DFT results

Formula; Space group; Case; Method; Remark; Highest zone-center phonon [cm⁻¹]
TiSe2; P63mc; -; optB88-vdW; without LO-TO splitting; 299
CaNi3B; P4mm; on the lattice of CaPt3B; DFT-r2SCAN; "doubtful: a control may not isolate what it is meant to, or may not be quite as described; without LO-TO splitting"; 436